Task: estimate the HSE06 ΔSCF on r2SCAN+rVV10 geometries result for a surface O atom (bonded to H and Si, and to Hf of the adsorbate; donating an H bond to O; level with the adsorbate-free surface's top heavy atom) beside the adsorbed product of the step O-H* + HfCl4 → O-HfCl3* + HCl on (101) surface of α-cristobalite SiO₂ with a single-silanol density of 4.9 nm⁻² (coverage 0.61 per nm²) (remark: its lab check passed, but had no case like this; the product may have lower forms).
Answer: O 1s BE (vs. E_vac of the adsorbate-free surface, one-point calibration to experiment) 539.34 eV and binding energy offset of the oxygen 1s photoemission peak from the substrate's own peak 1.38 eV